Computed values

r2SCAN+rVV10 gives the 180° polarization domain wall on the (010) plane of orthorhombic Hf0.5Zr0.5O2 (space group No. 29, Pca2_1) (with the tetragonal pattern reversed and the polar layers in register, which is locally Pbca, cations ordered in planes that alternate along c) (remark: not checked against measurements) a calculated energy band gap (of a single domain, on the supercell's k-mesh) of 4.5 eV, a calculated energy band gap (with the walls, on the supercell's k-mesh) of 4.5 eV, a VBM shift relative to a single domain of -0.01 eV and a conduction band edge relative to a single domain's of -0.06 eV.
HSE06 on r2SCAN+rVV10 geometries predicts that wurtzite ZnO with 4.17% Mg on the cation sublattice (σ = 0, single SQS configuration, Zn46Mg2O48) (remark: this method missed its lab check) has a calculated energy band gap (counting any defect levels) of 2.7 eV.
HSE06 on r2SCAN+rVV10 geometries predicts that a parallel bilayer of PtSe2 on HfSe2 in AbC BcA stacking (sites lettered from the bottom, anions in capitals, strained to a common lattice) (remark: not checked against measurements) has a calculated energy band gap of 1.2 eV.
LDA gives a 5-layer stack of MoS2 in AbA BcB CbC BaB AcA stacking (stacking listed bottom to top, anions in uppercase) (remark: not checked against measurements) a calculated energy band gap of 0.8 eV.
optB86b-vdW gives 5-layer WSe2 with AbA CaC AbA CaC AbA stacking (stacking listed bottom to top, anions in uppercase) (remark: not checked against measurements) a calculated energy band gap of 1.1 eV.
HSE06 on r2SCAN+rVV10 geometries predicts that polar orthorhombic (Pca21) Hf0.5Zr0.5O2 with Ge on 3.12% of the cation sites (stress-free, one quasi-random Zr16Hf15GeO64 cell) (remark: not checked against measurements) has a calculated energy band gap (counting any defect levels) of 5.5 eV.
HSE06 on r2SCAN+rVV10 geometries gives wurtzite AlN with 33.3% In on the cation sublattice (σ = 0, single SQS configuration, Al32In16N48) (remark: this method missed its lab check) a calculated energy band gap (counting any defect levels) of 3.2 eV.
DD-PBE0 on r2SCAN+rVV10 geometries gives perovskite CaTiO3 with 4 La for Ca and 4 Ga for Ti in 8 formula units (one quasi-random cell, stress-free, space group P1) (remark: not checked against measurements) a calculated energy band gap of 4.4 eV.
r2SCAN+rVV10 predicts that Mg-doped ZnO in the planar-constrained layered hexagonal phase (25% overall cation substitution, dopants only in every other (0001) plane) (relaxed lattice, Zn36Mg12O48 simulation cell) (remark: the same calculation in HSE06 missed its lab check) has a calculated energy band gap (counting any defect levels) of 1.6 eV.
HSE06 on r2SCAN+rVV10 geometries gives the 180° domain wall on (21-30) in wurtzite AlN (an IDB* with a kink every 2½ cells, whose step moves those kinks, at -3% biaxial strain across the polar axis) (remark: not checked against measurements; small changes of the gap are unreliable) a calculated energy band gap (of a single domain, on the supercell's k-mesh) of 6.1 eV, a calculated energy band gap (with the walls, on the supercell's k-mesh) of 6.1 eV, a VBM shift relative to a single domain of -0.02 eV and a conduction band edge relative to a single domain's of -0.01 eV.
HSE06 on r2SCAN+rVV10 geometries gives a rutile TiO2 supercell (8 formula units) containing 1 oxygen vacancy and 2 Sc substituting for Ti (lowest arrangement found, (110) film clamped to the lattice of RuO2, space group Imm2) (remark: not checked against measurements; for one orientation of the dopants) a calculated energy band gap of 4.2 eV.
HSE06 predicts that polar orthorhombic (Pca2_1) HfO2, Al on 12.5% of cation sites, Ce on 6.25% of cation sites, compensating O vacancies on 3.12% of O sites (σ = 0, single SQS configuration, Hf26Al4Ce2O62) (remark: not checked against measurements; the polar phase is strongly distorted) has a calculated energy band gap (counting any defect levels) of 3.6 eV.
HSE06 on r2SCAN+rVV10 geometries gives halite-type GaN with lutetium replacing 50% of the host cations (σ = 0, single SQS configuration, Ga24Lu24N48) (remark: this method missed its lab check) a calculated energy band gap (counting any defect levels) of 2.4 eV.
HSE06 on r2SCAN+rVV10 geometries gives Hf0.5Zr0.5O2 in the antipolar Pbca structure with a cation-site Ti doping level of 9.38% (σ = 0, single SQS configuration, Zr15Hf14Ti3O64) (remark: not checked against measurements) a calculated energy band gap (counting any defect levels) of 4.6 eV.
PBEsol gives HfO2 with the monoclinic P21/c structure and dual cation substitution by Y (6.25%) and Ta (6.25%) (Hf28Y2Ta2O64 SQS supercell, one configuration, matched to the polar phase's (001) plane at 0% biaxial strain, own lowest-energy orientation) (remark: not checked against measurements) a calculated energy band gap (counting any defect levels) of 3.7 eV.
HSE06 on r2SCAN+rVV10 geometries predicts that Ca-doped tetragonal (P42/nmc) ZrO2 with Ca on 6.25% of cation sites and compensating vacancies on 3.12% of O sites (σ = 0, single SQS configuration, Zr30Ca2O62) (remark: not checked against measurements) has a calculated energy band gap (counting any defect levels) of 5.6 eV.